DFT results

| Compound | Symmetry | Case | Functional | Surface energy [J m⁻²] |
|---|---|---|---|---|
| TiTaC2 | I41/amd | (001) surface | r2SCAN | 1.73 |